First-principles data

We ran r2SCAN on Yb5Pt2 (space group C2/c) and found that its shortest Yb–Pt bond length is 2.83 Å.

We ran r2SCAN+U on CoP4O12 (space group C2/c) and found that its shortest P–O bond length is 1.49 Å and its shortest Co–O bond length is 1.93 Å.